Computed values

1. CCHCHCO/Ru(10-11): rev-vdW-DF2 closest C(ads)–Ru(surf) contact 2.03 Å, closest O(ads)–Ru(surf) contact 2.11 Å, max. C-C bond length (adsorbate) 1.44 Å, intra-adsorbate C–H bond length 1.09 Å, intra-adsorbate C–O bond length 1.35 Å
2. HCOOH on clean RuAl(110), molecular adsorption, coverage 1.00 nm⁻²: vdW-DF2 (remark: at best metastable, as a reacted form is lower in r2SCAN+rVV10) shortest bond length between an C atom of the adsorbate and an Ru atom of the surface 2.12 Å